Calculated properties

formula  space group  system  theory  remark  cell volume per atom [A^3/atom]
KRbMg$_{2}$Ag$_{2}$Te$_{4}$  C222, #21  -  DFT-r2SCAN  -  32
MnGaSi  I4/mmm, #139  -2% equibiaxial strain in (001)  SevenNet-0 (machine-learned potential)  doubtful: it relaxed to a cell whose proportions differ from the given one's by over 8%  13